## ordered Al0.5Ga0.5N (P3m1)
DFT-PBE results
Debye characteristic temperature from elastic data: 727.1 K

## TiTa3Ru4 (Cmmm)
BLYP results
remark: doubtful: it includes the strain energy of another functional's geometry
formation enthalpy: -0.42 eV atom⁻¹